First-principles data

At the HSE06 level, Li2CdSiS2Te2 (C2) shows a computed direct band gap of 2.735 eV.
At the LDA level, Li2HgGeS2Se2 (Fmm2) (-2% biaxial strain in the (001) plane) shows a computed direct band gap of 1.149 eV.
At the r2SCAN+D3(BJ) level, C5H5ClIN (P21/m) (-2.25% uniaxial strain along [001], other dimensions held) shows a computed direct band gap of 2.425 eV.
At the TASK level, C27H22N2O (P-1) shows a computed direct band gap of 2.374 eV.